r2SCAN+rVV10 gives C₈H₂₀N₂O₂Sn [Aea2, orthorhombic] an occupation n_5p per Sn atom of 1.4, a mean energy of the filled tin 5p states measured from the valence band edge of -2.04 eV, an occupation n_2p per C atom of 3.0, a mean energy of the filled carbon 2p states measured from the valence band edge of -5.94 eV, an occupation n_2p per O atom of 4.8 and a mean energy of the filled oxygen 2p states measured from the valence band edge of -2.98 eV.
r²SCAN gives LaPtAl₆ [P4/mmm, tetragonal] an occupation n_3p per Al atom of 2.1 and an EF-referenced center of mass of the occupied Al 3p partial DOS of -3.44 eV.
r²SCAN gives SiO₂ [C2/m, monoclinic] a formation energy from the elements of -3.01 eV atom⁻¹. When SiO2 (alpha quartz, P3121) is measured, the formation enthalpy is -910.94 kJ/mol.
r²SCAN predicts that SrFeIrP₂ [I4̄m2, tetragonal] (remark: With all its spins parallel, the crystal lies 6.1 meV per spin above this order in r2SCAN, which is far less than in the model. So its spins don't follow the model, and none of these values can be relied on) has an average iron spin moment with its induced spin polarisation included of 1.99 Bohr magnetons.
r²SCAN predicts that Sc₃Hf₄TiN₈ [R3̄m, rhombohedral] has a computed VBM–CBM gap of 0.00 eV.
r²SCAN gives Au6InSb [P4/mmm] a formation energy from the elements of 0.00 eV atom⁻¹.
r2SCAN+rVV10 gives Tl₄YNp₃S₈ [R3̄m, rhombohedral] an occupation n_6s per Tl atom of 1.9, a mean energy of the filled thallium 6s states measured from the valence band edge of -5.37 eV, an occupation n_6p per Tl atom of 0.9, an occupation n_4d per Y atom of 1.7, an occupation n_6d per Np atom of 2.0 and an occupation n_5f per Np atom of 4.2.
r²SCAN gives Ba₂FeSnO₆ [Fm3̄m, cubic] an average iron spin moment with its induced spin polarisation included of 3.98 Bohr magnetons.
GW (G0W0 from r2SCAN) predicts that 3R-MoS₂ [R3m, rhombohedral] has a computed VBM–CBM gap of 1.39 eV.
r2SCAN+rVV10 gives NpBr₃ [Cmcm, orthorhombic] an elastic stiffness constant C44 of 8.5 GPa, an elastic stiffness constant C55 of 25.9 GPa and an elastic stiffness constant C66 of 12.9 GPa.
r²SCAN gives Sc4Ga2CN [P-3m1] an elastic stiffness constant C11 of 209 GPa, an elastic stiffness constant C12 of 61.9 GPa, an elastic stiffness constant C13 of 49.1 GPa, an elastic stiffness constant C33 of 213 GPa, an elastic stiffness constant C44 of 67.7 GPa and an elastic stiffness constant C14 of -1.9 GPa.
r2SCAN+U predicts that CsNiNbO₂F₄ [C2, monoclinic] has a net magnetic moment μ of 0.00 μB/atom.
r2SCAN+SOC predicts that KMgZnCl₅ [C2/c, monoclinic] has a valence-band spin-splitting energy of 0.00 meV, a valence-band spin-splitting coefficient α of 0.00 eV Å, a magnitude of the conduction-band spin splitting of 0.00 meV and a linear spin-splitting coefficient of the conduction band of 0.00 eV Å.
r2SCAN+rVV10 predicts that HfS₃ [P2₁/m, monoclinic] has an elastic stiffness constant C44 of 20.9 GPa, an elastic stiffness constant C55 of 11.8 GPa, an elastic stiffness constant C66 of 37.5 GPa, an elastic stiffness constant C15 of -0.3 GPa, an elastic stiffness constant C25 of 0.6 GPa and an elastic stiffness constant C35 of 1.6 GPa.
r2SCAN+U gives La2MoO5 [I4/m] a main component Vzz of the EFG tensor at La of 7.64 ×10²¹ V/m², an electric field gradient asymmetry η at the lanthanum nucleus of 0.21, a modulus of the lanthanum nuclear quadrupole coupling e²Qq/h of 38.1 MHz, a position of the highest-frequency peak in the lanthanum NQR spectrum of 8.12 MHz, a main component Vzz of the EFG tensor at Mo of 21.9 ×10²¹ V/m² and an electric field gradient asymmetry η at the molybdenum nucleus of 0.00.
r²SCAN predicts that SrCu₃Ag₂ [P6/mmm, hexagonal] has a plasma frequency ωp of 5.89 eV, a vF,rms of 7.97 ×10⁵ m/s, a ρλ of 12.2 ×10⁻¹⁶ Ω m², a smallest principal plasma frequency of 4.82 eV, a largest principal plasma frequency of 7.58 eV and a figure of merit ρλ along the optimal transport axis of 7.89 ×10⁻¹⁶ Ω m².